{"compound": "orthorhombic BaZn5", "space_group": "Cmcm", "system": "r2SCAN structure, axes c < b < a", "method": "r2SCAN meta-GGA", "ballistic conductance per area (across the (111) plane) [×10¹⁵ S/m²]": 0.417}
{"compound": "amorphous SiO2 (densified)", "system": "one NH3 molecule", "method": "r2SCAN on r2SCAN+rVV10 geometries", "remark": "not checked against measurements; the glass is a bond-switching model", "solution energy at the lowest site (from the free gas, negative if bound, median over 5 cells) [eV]": -0.35}
{"compound": "NiSi", "space_group": "Pnma", "system": "MnP-type structure, axes b < a < c, in biaxial tension in (001), equal strains in the plane, free along its normal", "method": "r2SCAN meta-GGA", "remark": "not well converged with the k-mesh, so an early peak may not be real", "mean in-plane true stress (at 14% biaxial strain) [GPa]": 12.7}
{"compound": "P adatom on Si-terminated tetragonal WSi2(112)", "method": "rev-vdW-DF2", "remark": "the surface itself rearranges", "net Bader charge on the adsorbate [e]": -1.05, "work function change on adsorption (one adsorbate per 1.24 nm²) [eV]": 0.02, "highest harmonic wavenumber of the adsorbate [cm-1]": 344}
{"compound": "rhombohedral indium gallium zinc oxide (ZnInGaO4)", "space_group": "R3m", "system": "As_Zn, ordered model, charge +3, no free-carrier scattering, 1e20 defects/cm³", "method": "PBEsol (partly with r2SCAN force constants) + T-matrix and Boltzmann transport", "remark": "the same calculation in r2SCAN missed its lab check on dopants that give free carriers; the defect's scattering is probably a little low; the real, disordered material conducts heat much less well", "mean phonon-defect scattering rate from the force-constant change alone (0.5 THz) [ns⁻¹]": 0.12, "mean phonon-defect scattering rate from the force-constant change alone (1 THz) [ns⁻¹]": 2.1, "mean phonon-defect scattering rate from the force-constant change alone (1.5 THz) [ns⁻¹]": 15, "mean phonon-defect scattering rate from the force-constant change alone (2 THz) [ns⁻¹]": 95, "mean phonon-defect scattering rate from the force-constant change alone (3 THz) [ns⁻¹]": 85, "mean phonon-defect scattering rate from the force-constant change alone (4 THz) [ns⁻¹]": 110}
{"compound": "SiH3(NMe2) adsorbed on bare Cu2O(111)", "system": "coverage 0.81 per nm², reacted: split into SiC2H8N (on Cu and O) and H (on Cu), 1 Si-H bond opened", "method": "r2SCAN+rVV10", "remark": "not checked against measurements; other products may be lower", "reactive adsorption energy from the gas (negative if exothermic) [eV]": -2.84}
{"compound": "the reaction AlH(CH3)2* + TiCl4* → AlH(CH3)2Cl* + TiCl3* on Al-terminated Al3Ti(110)", "method": "harmonic transition-state theory on r2SCAN+rVV10//rev-vdW-DF2", "remark": "the same calculation in rev-vdW-DF2 missed its lab check on barriers; may include the slab's own magnetism; the program warned about an electronic state", "log10 of the forward rate constant in s⁻¹ (200 °C, per site at unit coverages)": 8.2, "log10 of the forward rate constant in s⁻¹ (300 °C, per site at unit coverages)": 9.2, "log10 of the forward rate constant in s⁻¹ (400 °C, per site at unit coverages)": 9.8, "log10 of the backward rate constant in s⁻¹ (300 °C, per site at unit coverages)": 10.2}
{"compound": "H2O* → OH* + H* on the Si-terminated NiSi2(111) surface", "method": "r2SCAN+rVV10//rev-vdW-DF2", "remark": "not checked against measurements", "reaction energy (each species adsorbed separately) [eV]": -1.35}